Simulation summary

Q: What does transition-state theory on RPBE//r²SCAN+rVV10 give for the etch step (*O)Si(OH)3 + H2O(g) + H2O(g) → *OH + H2O(g) + Si(OH)4(g) (H2O breaking the last Si-O back bond, with a second H2O as the proton's relay; once the site has reacted with 2 H2O) on amorphous SiO2 with a surface OH density of 4.1 nm⁻² (Si site, reactant r(Si-O) = 1.62, 1.63, 1.63, 1.63 Å, rupture of the 1.63 Å bond, A_cell = 1.45 nm²) (remark: r2SCAN+rVV10 missed its lab check on barriers; one patch of a glass that a learned potential made; one site of one small amorphous model; the saddle may be that of another motion; the surface is metastable, as it has a lower form)?
A: The log10 of the forward rate constant (s⁻¹) at 25 °C, starting from the adsorbed reactant is -25.5, the log10 of the forward rate constant (s⁻¹) at 250 °C, starting from the adsorbed reactant is -9.7 and the log10 of the forward rate constant (s⁻¹) at 600 °C, starting from the adsorbed reactant is -1.3.

Task: estimate the r²SCAN+rVV10 on rev-vdW-DF2 geometries result for an ordered monolayer of the phosphonic acid C4H11O3P (R-PO(OH)2 → RPO3H* + ½ H2, R = butyl) on clean aluminum (111) surface (remark: this kind of calculation missed its lab check).
Answer: optimal packing density among 3.63, 4.15 and 4.84 (lowest energy per molecule) 4.15 molecules/nm²

Q: What does r²SCAN+rVV10 give for a regular Si-O bond near the interface of HfO2 on Si(001) (0.4 Å into the Si from interface 1, the upper (001) face of Si against HfO2, total charge 0, reaction: among the atoms of Si-O + HF, a step that breaks Si-O, Hf-O, O-Hf, O-H, Hf-F, Hf-O, O-Hf, Hf-O and Hf-F and forms Si-F, O-H, O-Hf, O-Hf, Hf-O, Hf-O and O-Hf) (remark: one path at one site in one model; may include a change elsewhere in the stack; not checked against measurements)?
A: The reaction energy is 2.26 eV.

Q: What does RPBE-D3//r²SCAN+rVV10 give for W(CO)6/bixbyite-Y2O3(111) (clean surface) (intact molecule, surface coverage 0.52 nm^-2) (remark: not checked against measurements)?
A: The ΔE_ads (negative means binding) is -1.31 eV.

Q: What does PBEsol on HSE06 geometries give for Mg on Hf's site next to a vacancy of O in HfZrO4 in Pc (polar orthorhombic phase, Hf and Zr in alternate (001) planes, charge +1, spin 1/2, on the O site with 2 Hf and 1 Zr at a mean 2.11 Å, about C1 symmetry, nucleus: Mg with 6 O at 2.06 to 2.31 Å, part of the defect, 2.21 Å from the atom with the most spin) (remark: this charge is never the stable one; the isotropic part lacks core polarization)?
A: The isotropic hyperfine constant a(²⁵Mg) is 1.68 MHz and the axial component b of the ²⁵Mg hyperfine tensor (A∥ = A_iso + 2b) is -0.22 MHz.

Q: What does r²SCAN+rVV10 give for a Cl atom (in AlCl2; bonded to Al; accepting an H bond from O) of the adsorbed product of the step O-H* + AlCl3 → O-AlCl2* + HCl on amorphous Ta2O5 with 4.7 OH groups/nm² (adsorption density 0.79 nm⁻²) (remark: one small patch, and a learned potential made the glass; the surface is metastable, as it has a lower form; the product may have lower forms)?
A: The r(Cl-Al) is 2.18 Å, the H···A distance as acceptor A in O–H···A is 2.31 Å and the z coordinate relative to the highest non-hydrogen atom of the slab without adsorbate is 0.2 Å.

Task: estimate the DFT (r2SCAN) result for interstitial boron at the (112)/[1-10] symmetric tilt boundary in WSi2 (C11b structure) (one impurity atom per 0.82 nm²) (remark: not checked against measurements).
Answer: ground-state-site segregation energy from an interstitial site in bulk WSi2 (negative if energetically favourable) -1.86 eV

Task: estimate the hybrid DFT (HSE06) result for a Ge vacancy near the interface in a HfO2/SiO2/Si0.75Ge0.25(001) stack, Si0.75Ge0.25 strained to Si (3.1 Å from interface 4 toward the Si0.75Ge0.25 bulk, bottom (001) Si0.75Ge0.25/SiO2 boundary, bonds to 2 Ge + 2 Si) (remark: one site in one model; not converged with the cell's size; this method missed its lab check).
Answer: disproportionation energy U_eff for 2 D^q → D^(q+1) + D^(q−1), q = +1 0.23 eV, disproportionation energy U_eff for 2 D^q → D^(q+1) + D^(q−1), q = 0 0.34 eV and disproportionation energy U_eff for 2 D^q → D^(q+1) + D^(q−1), q = -1 0.29 eV

Task: estimate the LDA + Kubo-Greenwood on PBEsol geometries result for a-Ni48Al12O40 (MQ model, initial moments aligned, static atoms) (remark: the same calculation in PBEsol missed its lab check on glasses; the true value may be far higher, owing to localization; functionals differ widely on it; its elements have begun to separate, so it may depend on the cell's size; a learned potential made the glass).
Answer: ρ_res of the spin channel aligned with the starting moments alone 1000 uOhm cm and residual resistivity for spin opposite the initial magnetization, that channel alone 590 uOhm cm

Task: estimate the DFT (r2SCAN) result for tungsten interstitial in amorphous Ti37Al27C36 (starting positions at the largest voids, after relaxation, mean over sites) (remark: not checked against measurements; a learned potential made the glass; an estimate, as the glass settled further at some sites).
Answer: solution energy with respect to elemental bulk W 1.07 eV

Task: estimate the HSEsol result for the silicon–silicon complex (Si_Hf–Si_Hf) in zircon-type HfSiO4 (most favourable atomic arrangement for each defect charge) (remark: the supercell may bias an open shell's anisotropy; not checked against measurements).
Answer: dE_f/dε_∥ ((001) biaxial strain, tension positive, charge state +1, EF = E_VBM) -108 meV/%, minimum ∂E_form/∂ε over orientations, uniaxial tension along [100] with lateral relaxation, charge state +1, Fermi level at Ev -55 meV/% and max ∂E_form/∂ε for [100] uniaxial stress, tension positive, maximum taken over orientations, charge state q = +1, εF = VBM -47 meV/%

Task: estimate the detailed balance with unit sticking on RPBE//rev-vdW-DF2 result for IrO3 adsorbed on Ir(100) (remark: the same calculation in rev-vdW-DF2 missed its lab check on binding energies; some starts fell apart, so it may be short-lived).
Answer: common logarithm of the desorption rate coefficient k_des in s⁻¹ at 200 °C -6.8, common logarithm of the desorption rate coefficient k_des in s⁻¹ at 300 °C -2.4 and common logarithm of the desorption rate coefficient k_des in s⁻¹ at 400 °C 0.7

Q: What does r²SCAN molecular dynamics give for one impact of a neutral 50 eV Ar atom on OH/NH-terminated β-Si3N4(0001) (6.0 and 6.0 nm⁻², respectively) (perpendicular incidence, aimed 0.1 Å off the highest Si atom, path 0.96 Å from O (1.2 Å above the top) and 1.84 Å from H (1.1 Å above the top), substrate at 0 K) (remark: one trajectory, not a mean)?
A: The largest depth attained by Ar along the inward normal from the uppermost host atom (negative above it) is -0.91 Å, the distance of closest approach between the projectile and any H atom is 1.89 Å, the distance of closest approach between the projectile and any N atom is 1.88 Å, the distance of closest approach between the projectile and any O atom is 1.56 Å, the distance of closest approach between the projectile and any Si atom is 1.51 Å and the maximum Si recoil energy in the slab is 8.45 eV.

Task: estimate the DFT-PBEsol result for a 5-atom Sb cluster on bare Ge(100), with buckled dimers (p(2×2)) (unreacted with the surface) (remark: the same calculation in r2SCAN+rVV10 missed its lab check; may include a change of the surface itself).
Answer: heaped or upright minus flat-lying energy difference 0.15 eV

Task: estimate the DFT (r2SCAN) result for Ru diffusion along the Σ5 (310)[001] symmetric tilt grain boundary in bcc Mo (remark: this method missed its lab check).
Answer: energy of substitutional Ru above the most favourable Ru configuration there 0.00 eV and relative energy of the Ru interstitial or interstitialcy, referenced to the most stable Ru state there 1.58 eV

Q: What does DFT (r2SCAN) give for a missing oxygen atom near the interface of o-HfO2(100) on a-Al2O3 (site with 2 Al and 1 Hf neighbors in amorphous Al2O3, 1.0 Å away from interface 2) (remark: one site in one model; a lower structure may be missing; the same calculation in HSE06 missed its lab check)?
A: The ε(+2/+1) above the valence band of orthorhombic-phase HfO2 is 2.61 eV.